Be4Se3O (P-43m), -2% uniaxial strain along [110] / HSE06 / computed minimum direct energy gap: 2.476 eV
CsZnAs (C2/m), at 1 GPa / r2SCAN / computed minimum direct energy gap: 1.413 eV